## clean NiAl(110) surface, C atom (bonded to H and 2 O, and to Ni of the surface) of intact adsorbed HCOOH, surface coverage 1.08 nm⁻²
r2SCAN on r2SCAN+rVV10 geometries results
C Bader charge (ground state): 0.75 e
Bader charge on core-ionised C, counting the hole's positive charge: -0.09 e
adsorbate Bader electron gain in the core-hole state (overstates charge transfer): 0.72

## amorphous Si3N4 (4.3 NH2 and 4.3 NH per nm²) with MoO2Br2 chemisorbed at a surface N-H site as N-MoO2Br* after loss of HBr, reaction MoO2Br* + H2 → MoHOBr(OH)*, lateral cell area 1.16 nm², under 10 Pa of gas
transition-state theory on HSE06-D3(BJ)//r2SCAN+rVV10 results
remark: not checked against measurements; a lower path may exist; its edge-sharing tetrahedra may be unusually reactive; one patch of a glass that a learned potential made; the precursor's own reaction is doubtful; the slab has a lower form; with estimated vibrations
lg(k/s⁻¹) for the reaction starting from the adsorbed state, 250 °C: -10.3

## wurtzite aluminum nitride, Zn interstitial (Zn(i)), +2 charge state, 1 × 10²⁰ defects per cm³, at 300 K within the relaxation time approximation, excluding scattering by free carriers
r2SCAN + T-matrix and Boltzmann transport results
remark: this method missed its lab check on dopants that give free carriers; the defect's scattering is probably a little low
50% accumulation frequency of the lattice thermal conductivity: 4.4 THz
phonon mean free path at 50% cumulative thermal conductivity: 130 nm

## diamond cubic silicon, complex formed by substitutional Sn and a C interstitial (Sn(Si)–C(i)), charge -1, spin 1/2, about Cs symmetry, nucleus: Sn with 4 Si at 2.55 to 2.63 Å, part of the defect, 3.24 Å from the atom with the most spin
DD-PBE0 on HSE06 geometries results
remark: probably depends on the cell's size; the isotropic part lacks core polarization
isotropic ¹¹⁹Sn hyperfine coupling constant A_iso: -509 MHz
¹¹⁹Sn dipolar hyperfine coupling T (A∥ = a_iso + 2T): 17.2 MHz

## non-crystalline InGaZnO4 with 6.9 surface OH groups per square nanometer, reaction Ru(tmm)(CO)3 → Ru(tmm)(CO)2* + CO (Ru(tmm)(CO)3 = tricarbonyl(trimethylenemethane)ruthenium) at a full inhibitor layer of butanethiol (bound by BuSH + OH* → C4H9S* + H2O; 5.2 per nm²), less one molecule per cell,, lateral cell area: 1.16 nm²
optB88-vdW//r2SCAN+rVV10 results
remark: not checked against measurements; one patch of a glass that a learned potential made; the slab has a lower form
reaction energy to the adsorbed products, relative to the separated reactants: 2.09 eV
ΔE_rxn (separated reactants → separated products): 2.12 eV

## gaseous HNO, name: nitroxyl
ωB97X-D3(BJ) results
harmonic normal-mode frequency no. 1 of 3 counted from the lowest: 1587 cm^-1
harmonic normal-mode frequency no. 2 of 3 counted from the lowest: 1731 cm^-1
harmonic normal-mode frequency no. 3 of 3 counted from the lowest: 2952 cm^-1

## wurtzite AlN with 8.33% Gd on the cation sublattice, (0001) film, εxx = εyy = +2%, single SQS cell (Al44Gd4N48)
r2SCAN+rVV10 results
mean basal-plane Born effective charge of Al (⊥ c): 2.57 e
average Born effective charge of Al, ∥ c: 2.74 e
mean basal-plane Born effective charge of Gd (⊥ c): 3.15 e
average Born effective charge of Gd, ∥ c: 3.43 e
mean basal-plane Born effective charge of N (⊥ c): -2.62 e
average Born effective charge of N, ∥ c: -2.79 e

## gaseous AlC6H16NO in the saturated vapor over solid Al2(C4H10NO)2(Me)4 (C4H10NO has SMILES CNCCC[O-]), crystalline molecular solid, P21/c symmetry, primitive-cell Z = 2
r2SCAN-D4//rev-vdW-DF2 results
remark: the same calculation in rev-vdW-DF2 missed its lab check on differences between like compounds; melting and decomposition are ignored; this method overstates metal-organics' vapor pressures, on average over tenfold
mole fraction at T(P_vap = 1 Torr): 0.41